Calculated properties

We ran r²SCAN on the recoil ejection of Br from the surface of p(2×2)-reconstructed Si(100) slab (initially adsorbate-free, tilted dimers) with HBr added at an areal density of 3.4 nm⁻² (outermost Br atom with 1 Br-Si bond to the surface, recoil along the outward surface normal, 1.18 nm² cell, 0 K) and found that its pre-kick Br-Si surface-attachment bond length is 2.24 Å and its pre-kick Bader charge of the kicked Br is -0.67 e.